{"compound": "Pt3Cu5", "space_group": "C2/m", "method": "DFT (r2SCAN)", "platinum 5d occupation number per atom": 9.2, "Pt 5d-band center vs. E_F (occupied states) [eV]": -3.11, "copper 3d occupation number per atom": 9.7, "Cu 3d-band center vs. E_F (occupied states) [eV]": -2.45}
{"compound": "K2NaCo(CN)6", "space_group": "P21/c", "method": "DFT (r2SCAN)", "effective electron mass at 11° to the a* axis [mₑ]": 24, "m_e*[010] [mₑ]": 38, "electron effective mass at 11° from the c axis [mₑ]": 44}
{"compound": "Mn2O5Tb", "space_group": "No. 55", "method": "r2SCAN+U", "remark": "4f levels left out; 4f moments left out", "∂E_g/∂p [meV/GPa]": 6.4, "calculated band gap volume deformation potential [eV]": -1.10, "calculated direct-gap volume deformation potential a_V [eV]": -1.03, "volume scaling exponent of the magnetic moment": 0.29, "inverse volume compressibility [GPa]": 172}
{"compound": "AlCuY2", "space_group": "No. 38", "method": "DFT (r2SCAN)", "absorption cross section per particle volume (C_abs/V) for a small sphere immersed in water, 400 to 700 nm [μm²/μm³]": 28, "absorption cross section per particle volume (C_abs/V) for a small sphere immersed in water, 700 to 1350 nm [μm²/μm³]": 6.0}
{"compound": "Nb3Co8Pt", "space_group": "P3m1", "method": "DFT (r2SCAN)", "⟨q_Bader⟩(Nb) [e]": 1.05, "⟨q_Bader⟩(Co) [e]": -0.26, "⟨q_Bader⟩(Pt) [e]": -1.05}
{"compound": "SrNiGa2", "space_group": "Cmcm", "method": "DFT (r2SCAN)", "single-crystal elastic constant C11 [GPa]": 141, "single-crystal elastic constant C12 [GPa]": 32.4, "single-crystal elastic constant C13 [GPa]": 52.4, "single-crystal elastic constant C22 [GPa]": 84.2, "single-crystal elastic constant C23 [GPa]": 35.4, "single-crystal elastic constant C33 [GPa]": 119}
{"compound": "NaBiSn2Br8", "space_group": "P2/m", "method": "r2SCAN+rVV10", "bromine 4p occupation number per atom": 5.4, "occupied Br 4p band center relative to the valence band maximum [eV]": -2.46}
{"compound": "YbZn3O4", "space_group": "Cmmm", "method": "DFT (r2SCAN)", "net magnetization [Bohr magnetons per atom]": 0.04}